Compound  Symmetry  Case  Method  Remark  Result
Al₂SnSe  I-42d  (110) in-plane biaxial strain of +3%, no out-of-plane cell relaxation  PET-MAD-S 1.6 (machine-learned potential)  -  energy relative to the unstrained structure 17.13 meV atom⁻¹; average in-plane normal stress (+ tensile, − compressive) 3.198 GPa
Ba₃SrHf₂Se₄S₄  P1  -  MACE-MPA-0 (machine-learned potential)  -  V/N 32.8 A^3/atom
CsRbBr₂F₂  I4mm  at a pressure of 1 GPa  DFT-PBEsol  without LO-TO splitting  highest-frequency Γ mode without LO–TO splitting 299 cm^-1
HfZr₂C₂  R-3m  using the HfTi₂C₂ cell parameters  DFT-HSE06  -  calculated E_gap 0.00 eV